Calculated properties

Rb2AgCu2Cl6 in C2/m by r2SCAN+rVV10 => volume 26.1 Å^3/atom
weberite-type AlF7Na2Zn by r2SCAN + spin-orbit coupling => valence-band spin splitting 0.00 meV, valence-band linear Rashba/Dresselhaus spin-splitting coefficient 0.00 eV Å, CB spin splitting 0.00 meV, CB spin-splitting coefficient α 0.00 eV Å
BaMg3Sn3 in P21/m by HSE06 hybrid DFT => calculated band-gap energy 0.00 eV
CaGa2GeO6 in C2/c by r2SCAN shifted to the HSE06 gap => refractive index in the long-wavelength limit 1.75, clamped-ion dielectric permittivity ε(∞) 3.05, refractive index n (λ = 589 nm) 1.77, optical birefringence (λ → ∞) 0.049, refractive-index anisotropy at 589 nm 0.050, constringence 45
CFe2Ge2LaZr in Cm by r2SCAN meta-GGA => electric field gradient Vzz at La 1.11 ×10²¹ V/m², electric field gradient asymmetry η at the lanthanum nucleus 0.28, La quadrupolar coupling constant CQ (absolute value) 5.51 MHz, max. NQR freq. (La) 1.17 MHz, electric field gradient Vzz at Zr -4.45 ×10²¹ V/m², electric field gradient asymmetry η at the zirconium nucleus 0.71
CaCoN3 in C2/m by r2SCAN meta-GGA => band gap pressure coefficient -28.2 meV/GPa, calculated ∂Eg/∂(ln V) 1.56 eV, calculated direct-gap volume deformation potential aV 1.68 eV, slope of ln(magnetic moment) vs. ln(volume) 0.94, K 55.1 GPa
Rh2Y2Zr in Immm by r2SCAN meta-GGA => interband part of Im ε(ω) at a photon energy of 3 eV 14, interband part of Im ε(ω) at a photon energy of 5 eV 7.8
GaOZr3 in Cmcm by r2SCAN meta-GGA => volume 16.9 Å^3/atom
Cu4LaY3 in P4/mmm by r2SCAN meta-GGA => optical dielectric constant (real part, 633 nm) -2.7, imaginary part of the dielectric constant at a wavelength of 633 nm 8.3
Ta2MoSe4S2 in P3m1 by r2SCAN+rVV10 => minimum Mo–S interatomic distance 2.45 Å, minimum Ta–Se interatomic distance 2.58 Å
TiZn2Zr in P4/mmm by r2SCAN meta-GGA => spectral extent of optical hyperbolicity 0.00 eV, interband ε2 averaged over 800–2500 nm 36
NiRh4Y5 in P4/mmm by r2SCAN meta-GGA => electric field gradient Vzz at Ni 0.25 ×10²¹ V/m², electric field gradient asymmetry η at the nickel nucleus 0.00, Ni quadrupolar coupling constant CQ (absolute value) 0.983 MHz, max. NQR freq. (Ni) 0.492 MHz
BaMgSb2 in P4/nmm by r2SCAN+rVV10 => DOS at EF 0.13 per eV per atom
AgCa2Sr in Pnma by r2SCAN meta-GGA => mean atoms-in-molecules (AIM) charge on Sr 1.07 e, mean atoms-in-molecules (AIM) charge on Ca 0.88 e, mean atoms-in-molecules (AIM) charge on Ag -2.83 e
CuSbF7 in Imma by HSE06 hybrid DFT => calculated smallest direct band-gap energy Eg,dir 4.92 eV, calculated fundamental gap including spin–orbit effects 4.87 eV
CO3Ra in Pnma by r2SCAN meta-GGA => me* along c 0.69 m_e, conduction-band effective mass along b 0.84 m_e, electron mass parallel to the a-axis 1.1 m_e